First-principles data

Calculations on a near-interface Ga dangling bond backed by three N, SiO2 on the polar faces of GaN (0.7 Å into the GaN from interface 1, the Ga face, (0001), of GaN against SiO2, total charge 0, reaction: among the atoms of Ga-H + HCl, a step that breaks Ga-H and O-H and forms Ga-Cl and H-H) with RPBE (remark: one path at one site in one model; not checked against measurements) yield an initial-state energy EIS referenced to the isolated neutral passivated dangling bond and HCl(g) of 0.42 eV and an E_final − [E(isolated neutral passivated site) + E(HCl, gas)] of 0.34 eV.